{"compound": "Lu2AgTl", "space_group": "Fm-3m", "method": "GGA-PBEsol", "lowest ω_opt(Γ) (< 0 if imaginary) [cm-1]": 66.50}
{"compound": "tetragonal silicon disulfide", "system": "biaxial ε∥ = +0.75%, (001) plane", "method": "PBE+D3(BJ)", "lowest ω_opt(Γ) (< 0 if imaginary) [cm-1]": 131.6}
{"compound": "hexagonal lithium peroxide", "system": "(0001) plane strained biaxially by +1.5%, remaining dimensions unchanged", "method": "GGA-PBEsol", "lowest ω_opt(Γ) (< 0 if imaginary) [cm-1]": 131.4, "one-third of the trace of the high-frequency dielectric tensor": 3.191, "orientationally averaged refractive index in the long-wavelength limit": 1.786, "birefringence (ne − no)": 0.321}
{"compound": "β-InSe", "space_group": "P63/mmc", "method": "PBE+D3(BJ)", "lowest ω_opt(Γ) (< 0 if imaginary) [cm-1]": 17.92}
{"compound": "Hg4Te3Se", "space_group": "P-43m", "method": "GGA-PBE", "lowest ω_opt(Γ) (< 0 if imaginary) [cm-1]": 12.78}
{"compound": "AsI3", "space_group": "R-3", "system": "at 1 GPa", "method": "rev-vdW-DF2", "lowest ω_opt(Γ) (< 0 if imaginary) [cm-1]": 45.78}
{"compound": "niobium iron antimonide half-Heusler", "system": "applied [001]–[110] shear of +4.5%", "method": "PET-OMat-S (machine-learned potential)", "lowest ω_opt(Γ) (< 0 if imaginary) [cm-1]": 200.2}
{"compound": "CuBiCl4", "space_group": "C2/m", "method": "DFT-LDA", "lowest ω_opt(Γ) (< 0 if imaginary) [cm-1]": -75.17}
{"compound": "SnGe2N4", "space_group": "R3m", "method": "GGA-PBEsol", "lowest ω_opt(Γ) (< 0 if imaginary) [cm-1]": 122.1}
{"compound": "Pb2HfTiO6", "space_group": "Pmm2", "system": "(001) plane strained biaxially by +1%, remaining dimensions unchanged", "method": "GGA-PBEsol", "lowest ω_opt(Γ) (< 0 if imaginary) [cm-1]": -68.07}
{"compound": "CdZnSeTe", "space_group": "Pmm2", "system": "biaxial ε∥ = +2%, (001) plane", "method": "Stillinger-Weber (force field)", "lowest ω_opt(Γ) (< 0 if imaginary) [cm-1]": 96.38}
{"compound": "calcium titanate", "space_group": "P4mm", "method": "SevenNet-l3i5+D3(BJ) (machine-learned potential)", "lowest ω_opt(Γ) (< 0 if imaginary) [cm-1]": 125.2}
{"compound": "TiFe2Co2Ni7", "space_group": "P-4m2", "method": "MACE-MPA-0 (machine-learned potential)", "lowest ω_opt(Γ) (< 0 if imaginary) [cm-1]": 112.1}
{"compound": "Mg2Cl3Br", "space_group": "P-6m2", "method": "r2SCAN meta-GGA", "lowest ω_opt(Γ) (< 0 if imaginary) [cm-1]": 53.79, "one-third of the trace of the high-frequency dielectric tensor": 2.687}
{"compound": "tungsten diselenide", "system": "isolated sheet, +0.5% in-plane biaxial strain", "method": "GGA-PBEsol", "lowest ω_opt(Γ) (< 0 if imaginary) [cm-1]": 174.1}
{"compound": "SiGe", "space_group": "Pmma", "system": "biaxial ε∥ = -3%, (010) plane", "method": "PET-OMAD-S (machine-learned potential)", "lowest ω_opt(Γ) (< 0 if imaginary) [cm-1]": 87.45}
{"compound": "MgZnO2", "space_group": "R3m", "system": "biaxial ε∥ = -2.25%, (10-10) plane", "method": "rigid-ion Morse (force field)", "lowest ω_opt(Γ) (< 0 if imaginary) [cm-1]": 101.2}
{"compound": "Hg2SnF6", "space_group": "P-31m", "method": "SevenNet-0 (machine-learned potential)", "lowest ω_opt(Γ) (< 0 if imaginary) [cm-1]": -72.76}
{"compound": "ZrTa3Si4", "space_group": "Cmc2_1", "method": "MACE-MPA-0 (machine-learned potential)", "lowest ω_opt(Γ) (< 0 if imaginary) [cm-1]": 56.06}
{"compound": "WSSe", "system": "isolated sheet, -1.5% in-plane biaxial strain", "method": "GGA-PBEsol", "lowest ω_opt(Γ) (< 0 if imaginary) [cm-1]": 203.7}
{"compound": "1T-SnSSe", "system": "at 0.5 GPa", "method": "PBE+D3(BJ)", "lowest ω_opt(Γ) (< 0 if imaginary) [cm-1]": 144.7}
{"compound": "magnesium silicon nitride", "space_group": "R3m", "system": "biaxial ε∥ = +1.5%, (0001) plane", "method": "GGA-PBE", "lowest ω_opt(Γ) (< 0 if imaginary) [cm-1]": 208.8}
{"compound": "CdSiN2", "space_group": "R3m", "system": "at 16 GPa", "method": "MACE-MPA-0 (machine-learned potential)", "lowest ω_opt(Γ) (< 0 if imaginary) [cm-1]": 94.84}
{"compound": "HfPtS4", "space_group": "P2/m", "system": "biaxial ε∥ = +0.8%, (100) plane", "method": "PBE+D3(BJ)", "lowest ω_opt(Γ) (< 0 if imaginary) [cm-1]": -81.69}
{"compound": "PbCaHf2O6", "space_group": "P4/mmm", "method": "r2SCAN meta-GGA", "lowest ω_opt(Γ) (< 0 if imaginary) [cm-1]": -197.8}
{"compound": "hcp cadmium", "system": "uniaxial strain ε = +2.25% along [11-20]", "method": "GGA-PBEsol", "lowest ω_opt(Γ) (< 0 if imaginary) [cm-1]": 39.24}
{"compound": "ReSeTe", "space_group": "P-3m1", "method": "PBE+D3(BJ)", "lowest ω_opt(Γ) (< 0 if imaginary) [cm-1]": 20.40}
{"compound": "RuAl2", "space_group": "I4/mmm", "method": "r2SCAN meta-GGA", "lowest ω_opt(Γ) (< 0 if imaginary) [cm-1]": 258.1}
{"compound": "SrCaGaSbO6", "space_group": "I-4", "method": "MACE-MPA-0 (machine-learned potential)", "lowest ω_opt(Γ) (< 0 if imaginary) [cm-1]": -106.9}
{"compound": "Ge2SeTe", "space_group": "P4/mmm", "system": "at 2 GPa", "method": "AM05", "lowest ω_opt(Γ) (< 0 if imaginary) [cm-1]": -95.50}
{"compound": "ZnHgS2", "space_group": "P-4m2", "system": "uniaxial strain ε = +0.75% along [100]", "method": "GGA-PBE", "lowest ω_opt(Γ) (< 0 if imaginary) [cm-1]": 29.47}
{"compound": "hexagonal tungsten disilicide", "system": "biaxial ε∥ = -2.4%, (0001) plane", "method": "GGA-PBE", "lowest ω_opt(Γ) (< 0 if imaginary) [cm-1]": 153.3}